Computed values

Q: What does r2SCAN+U give for Rb3Li2NpCl9 in P-3m1?
A: The heat of formation is -2.17 eV per atom.

Task: estimate the r2SCAN meta-GGA result for monoclinic CoNb4C2S4 in P2/m.
Answer: heat of formation -0.95 eV per atom

Q: What does r2SCAN meta-GGA give for orthorhombic calcium magnesium silicide in Pnma?
A: The heat of formation is -0.50 eV per atom.

Task: estimate the r2SCAN+rVV10 result for rhombohedral In4SnGeSe8 in R3m.
Answer: heat of formation -0.49 eV per atom

Q: What does r2SCAN meta-GGA give for tetragonal FeNiP in I-4m2?
A: The heat of formation is -0.39 eV per atom.

Q: What does r2SCAN meta-GGA give for tetragonal Nb2Si in I4/mcm?
A: The heat of formation is -0.63 eV per atom.

Q: What does r2SCAN+U give for Na3CoF7 in Cm?
A: The heat of formation is -2.45 eV per atom.

Task: estimate the r2SCAN+rVV10 result for trigonal SrHgUBr6 in P-31c.
Answer: heat of formation -1.59 eV per atom